Computed values

Mg₅ZnO₆ (#12), Zn interstitial (Znᵢ); the study of a defect in DD-RSH-CAM (on r2SCAN's structures); E_C − E_D (DD-RSH-CAM): 1.47 eV; depth of the deepest CTL from the closest band edge (DD-RSH-CAM functional): 2.22 eV
antifluorite Mg₂C, C interstitial (Cᵢ); the study of a defect in DD-RSH-CAM (with r2SCAN's lattice and size correction); E_C − E_D (DD-RSH-CAM): 0.03 eV; depth of the deepest CTL from the closest band edge (DD-RSH-CAM functional): 0.52 eV
BaTi₅O₁₁ (#14), Al on the Ti site (AlTi); the study of a defect in DD-RSH-CAM (with r2SCAN's lattice and size correction); E_C − E_D (DD-RSH-CAM): 3.55 eV; DD-RSH-CAM acceptor transition level of the defect relative to the valence band maximum: 1.98 eV; depth of the deepest CTL from the closest band edge (DD-RSH-CAM functional): 1.98 eV
zinc-blende InP (F-43m), As on In's site; the study of a defect in DD-RSH-CAM (with r2SCAN+rVV10's lattice and size correction); E_C − E_D (DD-RSH-CAM): 0.44 eV; depth of the deepest CTL from the closest band edge (DD-RSH-CAM functional): 0.72 eV
alpha-P4S3 (Pnma), interstitial S; the study of a defect in DD-RSH-CAM (with r2SCAN+rVV10's lattice and size correction); E_C − E_D (DD-RSH-CAM): 3.32 eV; DD-RSH-CAM acceptor transition level of the defect relative to the valence band maximum: 3.87 eV; depth of the deepest CTL from the closest band edge (DD-RSH-CAM functional): 0.87 eV
CsIO₃ (#160), F at an interstitial site (Fᵢ); the study of a defect in DD-RSH-CAM (with r2SCAN's lattice and size correction); E_C − E_D (DD-RSH-CAM): 4.01 eV; DD-RSH-CAM acceptor transition level of the defect relative to the valence band maximum: 2.40 eV; depth of the deepest CTL from the closest band edge (DD-RSH-CAM functional): 2.40 eV
SnO (#31), Li on the Sn site (LiSn); the study of a defect in DD-RSH-CAM (with r2SCAN+rVV10's lattice and size correction); E_C − E_D (DD-RSH-CAM): 2.12 eV; DD-RSH-CAM acceptor transition level of the defect relative to the valence band maximum: 0.33 eV; depth of the deepest CTL from the closest band edge (DD-RSH-CAM functional): 0.33 eV
In7AlAs8 (F-43m), In vacancy; a hydrogen-like model (on r2SCAN+rVV10's band mass) (remark: a hydrogen-like estimate); E_C − E_D (DD-RSH-CAM): 0.00 eV; depth of the deepest CTL from the closest band edge (DD-RSH-CAM functional): 0.00 eV
ordered InAs₀.₇₅P₀.₂₅ (#25), Li at an interstitial site (Liᵢ); a hydrogen-like model (on r2SCAN+rVV10's band mass) (remark: a hydrogen-like estimate); E_C − E_D (DD-RSH-CAM): 0.00 eV; depth of the deepest CTL from the closest band edge (DD-RSH-CAM functional): 0.00 eV
ordered Ba₀.₅Sr₀.₅O (#166), C at an interstitial site (Cᵢ); the study of a defect in DD-RSH-CAM (on r2SCAN's structures); E_C − E_D (DD-RSH-CAM): 1.68 eV; DD-RSH-CAM acceptor transition level of the defect relative to the valence band maximum: 4.48 eV; depth of the deepest CTL from the closest band edge (DD-RSH-CAM functional): 1.68 eV
BiIn2Se4I (Pnma), interstitial Au; a hydrogen-like model (on r2SCAN+rVV10's band mass) (remark: a hydrogen-like estimate); E_C − E_D (DD-RSH-CAM): 0.01 eV
CuAu-ordered GaAs₀.₅P₀.₅, Be at an interstitial site (Beᵢ); the study of a defect in DD-RSH-CAM (with r2SCAN's lattice and size correction); E_C − E_D (DD-RSH-CAM): 0.19 eV; depth of the deepest CTL from the closest band edge (DD-RSH-CAM functional): 0.58 eV
As₄Se₃ (#62), Li at an interstitial site (Liᵢ); the study of a defect in DD-RSH-CAM (with r2SCAN+rVV10's lattice and size correction); E_C − E_D (DD-RSH-CAM): 0.60 eV; DD-RSH-CAM acceptor transition level of the defect relative to the valence band maximum: 2.37 eV; depth of the deepest CTL from the closest band edge (DD-RSH-CAM functional): 0.60 eV
Tl2GeTeO6 (R3), interstitial Li; the study of a defect in DD-RSH-CAM (with r2SCAN+rVV10's lattice and size correction); E_C − E_D (DD-RSH-CAM): 1.08 eV; DD-RSH-CAM acceptor transition level of the defect relative to the valence band maximum: 2.89 eV; depth of the deepest CTL from the closest band edge (DD-RSH-CAM functional): 1.08 eV
ordered Mg₀.₇₅Cd₀.₂₅S (#215), Li on the Mg site (LiMg); the study of a defect in DD-RSH-CAM (with r2SCAN's lattice and size correction); E_C − E_D (DD-RSH-CAM): 3.18 eV; DD-RSH-CAM acceptor transition level of the defect relative to the valence band maximum: 1.54 eV; depth of the deepest CTL from the closest band edge (DD-RSH-CAM functional): 1.54 eV
Ag2Ga2SeS3 (C2), Zn on Ga's site; the study of a defect in DD-RSH-CAM (with r2SCAN's lattice and size correction); E_C − E_D (DD-RSH-CAM): 2.18 eV; DD-RSH-CAM acceptor transition level of the defect relative to the valence band maximum: 0.47 eV; depth of the deepest CTL from the closest band edge (DD-RSH-CAM functional): 0.47 eV
α-ZnP₂ (#96), C at an interstitial site (Cᵢ); the study of a defect in DD-RSH-CAM (with r2SCAN's lattice and size correction); E_C − E_D (DD-RSH-CAM): 1.38 eV; DD-RSH-CAM acceptor transition level of the defect relative to the valence band maximum: 1.81 eV; depth of the deepest CTL from the closest band edge (DD-RSH-CAM functional): 0.80 eV
AuAsO₄ (#15), Ge on the As site (GeAs); the study of a defect in DD-RSH-CAM (with r2SCAN's lattice and size correction); E_C − E_D (DD-RSH-CAM): 5.37 eV; DD-RSH-CAM acceptor transition level of the defect relative to the valence band maximum: 2.54 eV; depth of the deepest CTL from the closest band edge (DD-RSH-CAM functional): 2.54 eV
As16S17 (P1), interstitial Na; the study of a defect in DD-RSH-CAM (on r2SCAN+rVV10's structures); E_C − E_D (DD-RSH-CAM): 0.73 eV; DD-RSH-CAM acceptor transition level of the defect relative to the valence band maximum: 2.29 eV; depth of the deepest CTL from the closest band edge (DD-RSH-CAM functional): 0.73 eV
Be₂Ge₂AsP₃ (#5), Zn at an interstitial site (Znᵢ); the study of a defect in DD-RSH-CAM (with r2SCAN's lattice and size correction); E_C − E_D (DD-RSH-CAM): 0.46 eV; depth of the deepest CTL from the closest band edge (DD-RSH-CAM functional): 0.74 eV
SrSI (#12), S antisite on the I site (SI); the study of a defect in DD-RSH-CAM (with r2SCAN+rVV10's lattice and size correction); E_C − E_D (DD-RSH-CAM): 3.24 eV; DD-RSH-CAM acceptor transition level of the defect relative to the valence band maximum: 1.75 eV; depth of the deepest CTL from the closest band edge (DD-RSH-CAM functional): 1.75 eV
CdGa₄As₄Se (#160), Te at an interstitial site (Teᵢ); the study of a defect in DD-RSH-CAM (with r2SCAN's lattice and size correction); E_C − E_D (DD-RSH-CAM): 0.88 eV; depth of the deepest CTL from the closest band edge (DD-RSH-CAM functional): 0.40 eV
SnTe (Pnma), interstitial Ge; the study of a defect in DD-RSH-CAM (with r2SCAN+rVV10's lattice and size correction); E_C − E_D (DD-RSH-CAM): 0.01 eV; depth of the deepest CTL from the closest band edge (DD-RSH-CAM functional): 0.13 eV
ilmenite-type MgSnO3 (R-3), O vacancy; the study of a defect in DD-RSH-CAM (with r2SCAN+rVV10's lattice and size correction); E_C − E_D (DD-RSH-CAM): 2.29 eV; depth of the deepest CTL from the closest band edge (DD-RSH-CAM functional): 2.57 eV